HSE06 hybrid DFT predicts that Se on O's site in B-Ta2O5 (C2/c) (on the 8f site with 2 Ta neighbours at a mean 1.92 Å) has a distance from the Se atom to its nearest neighbour, Ta (charge 0) of 2.35 Å and a displacement of the Se atom from the lattice site (charge 0) of 0.78 Å.